DFT results

AK13 predicts that Ga4AlP2As3 (Imm2) (remark: doubtful) has an electron effective mass of 0.16 electron masses. AK13 predicts that Cd5Hg2S6Se (R3m) has an electron effective mass of 0.24 electron masses.